First-principles data

Task: estimate the rev-vdW-DF2 result for the reaction AlI* → Al* + I* on Al/Co-terminated CoAl(110) precovered with 6.6 O per nm² (0.91 nm² cell) (remark: this method missed its lab check on clean surfaces' barriers; any barrier to entering the layer is left out).
Answer: transition-state energy referenced to the vapour-phase reactant -2.98 eV

Task: estimate the RPBE//rev-vdW-DF2 result for the reaction Al(CH3)2Cl* → Al(CH3)2* + Cl* on Al-terminated γ-TiAl(110) precovered with 6.6 I per nm² (1.37 nm² cell) (remark: the surface itself rearranges; the layer rearranges into a higher form than its reference, and a lower one may exist; may include a further rebuilding of the surface; any barrier to entering the layer is left out).
Answer: transition-state energy referenced to the vapour-phase reactant 0.83 eV

Q: What does HSE06 give for cobalt substituting for magnesium in MgO (Fm-3m) (net spin 0 μB at charge +1 and 1 μB at charge 0, in a metastable form at charge 0) (remark: the spin is unsure; a lower electronic state was found; a real capture probably passes through an excited state; from an extrapolated curve; such barriers missed their lab check, and real ones can be far lower)?
A: The electron capture barrier E_b (classical, CCD, initial charge state q = +1) is 0.84 eV.

Task: estimate the rev-vdW-DF2 result for Os at the Pd site of monolayer PdSe2 in the pentagonal phase (free-standing) (remark: such values missed their lab check).
Answer: ε(0/+1) − E_v -0.26 eV, E_c − ε(0/+1) 1.65 eV, position of the +1/0 defect transition level relative to E_vac -5.86 eV, ε(-1/0) − E_v 1.03 eV, E_c − ε(-1/0) 0.36 eV and position of the 0/-1 defect transition level relative to E_vac -4.57 eV

Task: estimate the r²SCAN ΔSCF result for an O atom (neighbours Ga at 1.85 Å (which has 4 O), Ga at 1.85 Å (4 O), Zn at 1.99 Å (5 O)) in amorphous gallium zinc oxide with an atomic Ga:Zn ratio of 5:1 (defect-free, quenched sample 6) (remark: not checked against measurements; a learned potential made the glass).
Answer: O 1s binding energy relative to the average for oxygen in the defect-free film 0.00 eV

Q: What does PBEsol on HSE06 geometries give for Nb on Zr's site next to Sc on Zr's site in monoclinic ZrO2 (P21/c) (charge -1, spin 1/2, about C1 symmetry, nucleus: O with 1 Nb at 2.13 Å and 3 Zr at 2.16 to 2.28 Å, 2.13 Å from the atom with the most spin) (remark: the sign means little, as η is near 1)?
A: The ¹⁷O quadrupole coupling constant is 1.09 MHz.

Q: What does HSE06 give for phosphorus substituting for silicon complexed with a nitrogen monovacancy in beta-Si3N4 (on the N site with 3 Si neighbours at a mean 1.74 Å, net spin 0 μB at charge -2 and 1 μB at charge -3) (remark: it has rearranged away from the named sites; such values missed their lab check)?
A: The full width at half maximum of the emission band at 0 K for hole capture at charge -3 is 0.45 eV.

Task: estimate the r²SCAN+rVV10 result for an antipolar Pbca HfO2 (010) slab in vacuum (6 cation layers) (indexed on a 10.0 × 5.2 × 5.0 Å cell, with 2 × (O replaced by 2 F) on each face per 50 Å² cell) (remark: not checked against measurements).
Answer: average bond length in cation layer 1 from the surface (averaged over both surfaces) 2.080 angstrom, average bond length in cation layer 2 from the surface (averaged over both surfaces) 2.132 angstrom and average bond length in cation layer 3 from the surface (averaged over both surfaces) 2.132 angstrom

Q: What does ωB97M-V//r²SCAN+rVV10 give for NH2 on AlN(0001) where each top Al atom carries either OH (three in four) or H2O (one in four) (coverage 1.00 per nm², intact) (remark: not checked against measurements; the slab has an unscreened polarization field; the surface is metastable, as it has a lower form)?
A: The adsorbate binding energy E_b (more negative = stronger binding) is -0.33 eV.

Q: What does harmonic transition-state theory on optB88-vdW//rev-vdW-DF2 give for the reaction Al(CH3CH(CH2)CH3)3* → Al(CH3CH(CH2)CH3)2* + CH3CH(CH2)CH3* on Al-terminated RuAl(100) precovered with 1.9 tmm per nm² (1.61 nm² cell, tmm: trimethylenemethane) (remark: the same calculation in rev-vdW-DF2 missed its lab check on clean surfaces' barriers; any barrier to entering the layer is left out; may be too fast, as any rise to the separated fragments isn't counted)?
A: The log10 γ (reaction probability per gas-phase collision with the surface, no blocking by the layer, 300 °C) is -3.5.

Q: What does rev-vdW-DF2 give for the band of the Si-O stretch of OH bonded to Hf and Si (one mode per cell) at the reacting site before the step O-HfCl3* + N2H4 → O-HfCl2(NHNH2)* + HCl (earlier: HfCl4 binds at O-H and loses Cl as HCl) on (101)-oriented alpha-cristobalite SiO2 with 4.9 Q3 Si-OH surface sites per nm² (1.6 nm² cell) (remark: not checked against measurements; less sure, as it couples to atoms that were held)?
A: The infrared intensity I_⊥ (per cell, field perpendicular to the surface plane) is 31 km/mol.

Task: estimate the r2SCAN result for a Zn atom (neighbours O at 1.93, 1.96, 2.17 and 2.38 Å; H at 1.66 Å; nearest metal In at 2.65 Å; 1.66 Å from the defect) at an O vacancy with one H 3.0 Å away (charge -1; as H on metal; the missing O was bonded to 1 In, 1 Ga and 1 Zn; the metals nearest to the vacant site are Zn at 1.6 Å, In at 2.0 Å, Ga at 2.5 Å, Zn at 3.1 Å and Zn at 3.5 Å) in amorphous InGaZnO4 (cooled at 270 K/ps) (remark: not checked against measurements; a learned potential made the glass; it may ionize in a larger cell; metals trap two of the electrons, and in HSE06 such forms are almost never as stable as charge +1; includes a lasting rearrangement of the glass; without the cell's charged background, about 0.2 eV higher per unit of positive charge; with the core hole its sign may differ).
Answer: initial-state ΔBE(Zn 1s) vs. the Zn mean in the defect-free film 0.65 eV and Zn 1s BE shift (initial state only, same atom, defective minus pristine) 0.88 eV